Simulation summary

CH2C* dissociation to CH2* and C* over Si-terminated tetragonal MoSi2 (112); rev-vdW-DF2 (remark: the saddle has no imaginary mode on a rigid slab); length of the breaking C-C bond at the TS: 2.53 angstrom; Bader charge on the adsorbate in the transition state (net): -2.82 e; ZPVE correction to the forward barrier height: -0.08 eV
scission of surface-bound CC(O)CC(O)O into surface-bound OC(O)CCO and a carbon adatom on Ir(100); rev-vdW-DF2; length of the breaking C-C bond at the TS: 2.32 angstrom; magnitude of the TS imaginary frequency with the slab atoms held fixed: 301 cm^-1; Bader charge on the adsorbate in the transition state (net): -1.01 e; ZPVE correction to the forward barrier height: -0.05 eV
the reaction CHCHO* → HCO* + CH* on Rh(100); rev-vdW-DF2; length of the breaking C-C bond at the TS: 1.71 angstrom; magnitude of the TS imaginary frequency with the slab atoms held fixed: 404 cm^-1; Bader charge on the adsorbate in the transition state (net): -0.64 e; ZPVE correction to the forward barrier height: -0.12 eV
the reaction C2H2* → 2 CH* on Si-terminated HfSi(210) (axes b < c < a); rev-vdW-DF2; length of the breaking C-C bond at the TS: 2.31 angstrom; magnitude of the TS imaginary frequency with the slab atoms held fixed: 314 cm^-1; Bader charge on the adsorbate in the transition state (net): -2.35 e; ZPVE correction to the forward barrier height: -0.11 eV
reaction C2* → 2 C* on Al/Co-terminated CoAl(110) precovered with 14.3 Al per nm², 0.91 nm² surface supercell; rev-vdW-DF2 (remark: the barrier may be too high, as the path starts above the reactants' lowest state; the surface itself rearranges); length of the breaking C-C bond at the TS: 1.91 angstrom; magnitude of the TS imaginary frequency with the slab atoms held fixed: 162 cm^-1; Bader charge on the adsorbate in the transition state (net): -4.59 e; ZPVE correction to the forward barrier height: -0.07 eV
CH2CH* dissociation to CH2* + CH* on Ni2Al3(10-11)-Al; rev-vdW-DF2; length of the breaking C-C bond at the TS: 2.40 angstrom; magnitude of the TS imaginary frequency with the slab atoms held fixed: 317 cm^-1; Bader charge on the adsorbate in the transition state (net): -2.69 e; ZPVE correction to the forward barrier height: -0.09 eV